DFT results

Compound  Case  Method  Remark  Potential energy change at 421.3 fs [eV]  Potential energy change at 463.3 fs [eV]  Potential energy change at 505.3 fs [eV]
Si(100)-(2×1):F with one F per dimer Si atom  one impact of a neutral 50 eV Ar atom, 55° off-normal incidence, trajectory 1.84 Å from F sitting 1.5 Å above the top and 1.23 Å from F sitting 1.5 Å above the top, 0 K substrate, depths referenced to the uppermost host atom, positive downward, negative above it  r2SCAN molecular dynamics  one trajectory, not a mean  22.25  21.16  19.40